Computed values

Task: estimate the SG4 result for monoclinic Ru3Pd3Al4Ga2 (C2/m) (remark: doubtful: it includes the strain energy of another functional's geometry).
Answer: energy relative to the composition-weighted average of RuPdGa2 and RuPdAl2 in their P4/mmm forms -1.011 meV per atom

Task: estimate the PBEsol result for InGaPAs (P2221).
Answer: calculated bandgap energy 0.3 eV

Task: estimate the HSE06 result for the (1 0 0) surface plane of orthorhombic GaAl4P4As (Imm2) (slab thickness = 7.8 Å).
Answer: CBM depth below vacuum 4.0 eV

Q: What does HSE06 give for the (1 0 0) surface plane of tetragonal Pd7ZnSb2As2 (I4/mmm) (slab thickness = 8.0 Å) (remark: doubtful: it includes the strain energy of another functional's geometry)?
A: The E_surf is 0.8 J m⁻².

Task: estimate the HSE06 result for the (1 0 0) surface plane of tetragonal Mg4AgCu (I422) (slab thickness = 6.5 Å).
Answer: calculated bandgap energy 0.0 eV

Q: What does PBEsol+DMFT give for a (11-20) surface slab of BaRhTeO6 (thickness t ≈ 8 Å (ordered-cell indices))?
A: The largest screened d-shell local moment in the paramagnetic phase is 0.480 μ_B and the largest instantaneous d-electron local moment is 1.331 μ_B.

Task: estimate the PBEsol result for Cd4TeS2Se (Cm).
Answer: formation energy -0.5 eV per atom

Q: What does PBEsol give for the (1 0 0) surface plane of tetragonal MgAg2TiSe4 (I-4) (slab thickness = 14.8 Å)?
A: The nearest-neighbor distance averaged over all atoms is 2.453 Å, the geometric slab thickness excluding atomic radii is 14.64 Å and the shortest interatomic distance d_min is 2.301 Å.

Task: estimate the PBEsol result for tetragonal UIrSi3 (I4mm).
Answer: N(E) within ~0.2 eV of E_F 1.378 states/eV per atom, spin polarization ratio near the Fermi energy 66.63 % and largest on-site spin moment 1.910 μ_B

Q: What does LDA give for a (101) film of Ta4FeRh (about 8 Å thick)?
A: The work function φ is 4.1 eV.

Q: What does PBEsol give for Bi substituting for Si in Ta4SiSe8 (F-43m) (1 in 4)?
A: The N(E) within ~0.4 eV of E_F is 0.549 states/eV per atom.

Q: What does optPBE-vdW give for Ga substituting for Zn (3-fold site) in Sr2PdZn5 (P21/m) (1 in 20)?
A: The N(E) within ~0.4 eV of E_F is 0.477 states/eV per atom.